Crystal & Symmetry & Case & Theory & Remark & Result & measured \\
\hline
ordered SrHf₀.₅Ti₀.₅O₃ & C2/m, #12 & - & DFT-PBEsol & doubtful & harmonic average of the effective mass of holes over crystal directions 1.747 m_e & - \\
CSi₇ & P4̄m2, #115 & - & DFT-PBEsol & - & mean density of states in a window of roughly ±0.2 eV centred on EF 0.059 states/eV per atom; polycrystalline shear modulus in the Voigt-Reuss-Hill approximation 65.60 GPa; Young's modulus (Voigt–Reuss–Hill average) 163.7 GPa; elastic modulus C11 191.3 GPa; elastic modulus C12 57.10 GPa; elastic modulus C13 72.98 GPa & - \\
AgIn4AuSn4 & C2 & +2.4% biaxial strain in the (010) plane, other dimensions held & PET-OMat-S (machine-learned potential) & - & total energy per atom referenced to zero strain 8.777 meV per atom; average in-plane stress (σxx + σyy)/2 (tensile > 0) 2.055 GPa & - \\
ZnCs₃Br₅ & I4/mcm, #140 & - & DFT-r2SCAN & - & calculated smallest direct gap 4.384 eV & - \\
tetragonal WO₃ & P4/nmm, #129 & - & DFT-PBE & - & elastic modulus C33 165.0 GPa; elastic modulus C44 56.73 GPa & - \\
Cd₃SeTe₂ & Cm, #8 & ε_[001] = +0.5%, uniaxial & DFT-PBEsol & doubtful: the differences between the cells may be largely numerical noise or rounding & electron band mass 0.05 m_e & - \\
TaWSi₂ & Pmc2₁, #26 & - & MACE-MPA-0 (machine-learned potential) & without LO-TO splitting & maximum zone-center phonon frequency (no LO-TO splitting) 400 cm^-1 & - \\
Ti₂ZrGeO₈ & Cm, #8 & sheared by +4.5% between the [100] and [010] axes & DFT-PBE & doubtful & electron band mass 1.02 m_e & - \\
In₆TeS₅ & - & ultrathin sheet, +0.75% uniaxial strain along the shortest lattice vector & DFT-PBEsol & doubtful & IP 6.29 eV & - \\
HfZr2N3 & P2/m & +1.5% biaxial strain in the (001) plane & DFT-PBE & - & atomic volume 12.2 Å³ per atom & - \\
Re₃WO₁₂ & Pmm2, #25 & ε_[100] = +0.8%, uniaxial & rVV10 & - & d_max from W to its first coordination shell 1.989 angstrom; average transverse strain -0.367 % & - \\
ordered Cd₀.₅Zn₀.₅S & Cm, #8 & - & DFT-PBE & - & harmonic average of the effective mass of holes over crystal directions 0.402 m_e & - \\
Bi₅SbTe₉ & - & ultrathin sheet & DFT (LDA) & - & EA 4.66 eV & - \\
TaNbCo6 & P-6m2 & +2.4% uniaxial strain along [0001] & PW91 & - & mean density of states in a window of roughly ±0.2 eV centred on EF 0.938 states/eV per atom & - \\
cubic ZnTe & - & -3% biaxial strain in (110), no Poisson relaxation & DFT-PBE & doubtful & ε(0) 11.1 & unstrained ZnTe (zincblende, F-43m): static permittivity 10.4 \\
La₂MgO₄ & I4/mmm, #139 & ε_[110] = +1.6%, uniaxial & DFT-PBE & - & average transverse strain -0.388 % & - \\